Calculated properties

r2SCAN meta-GGA run on Co1 H1 Pd2 Tl1 [P4/mmm], nonmagnetic calculation finished: mass density = 12.46 g/cm3, atomization energy per atom = 3.35 eV/atom, N(EF) = 0.997 per eV per atom
r²SCAN+rVV10 run on Ni3SnTe4 [P-3m1] finished: mass density = 7.80 g/cm3, decomposition energy ΔEd (compound minus competing phases) = 128 meV/atom, atomization energy per atom = 3.67 eV/atom, N(EF) = 0.37 per eV per atom
r²SCAN+U+rVV10 run on CoSnNbO6 [P21212] finished: mass density = 6.37 g/cm3, decomposition energy ΔEd (compound minus competing phases) = 19 meV/atom
r²SCAN+rVV10 run on Au1 In1 S2 [Iba2] finished: mass density = 6.78 g/cm3, atomization energy per atom = 3.57 eV/atom